Calculated properties

With rVV10, we obtain for the chromium niobium sulfide CrNbS4 in P-6m2, hexagonal (+2.4% biaxial strain in the (0001) plane, other dimensions held) (remark: doubtful) a nearest-neighbor distance averaged over all atoms of 2.439 Å, a d_min(S–first shell) of 2.385 Å and a longest S–neighbour distance in the first coordination sphere of 2.493 Å.
Calculations on rhombohedral Al4C3 in R-3m (+3% biaxial strain in the (0001) plane, other dimensions held) with PBE yield a nearest-neighbor distance averaged over all atoms of 2.004 Å, a d_min(C–first shell) of 1.938 Å and a longest C–neighbour distance in the first coordination sphere of 2.232 Å.
Calculations on a sheet of MoS2 (-2% biaxial strain in its plane) with PBE yield a nearest-neighbor distance averaged over all atoms of 2.408 Å, a distance between the outermost atomic planes of 3.497 Å, a d_min(Mo–first shell) of 2.383 Å and a longest Mo–neighbour distance in the first coordination sphere of 2.735 Å.
With r2SCAN, we obtain for the lead gallium hydride PbGa2H2 in P-3m1, trigonal (remark: doubtful) a nearest-neighbor distance averaged over all atoms of 1.860 Å and a c of 4.734 Å.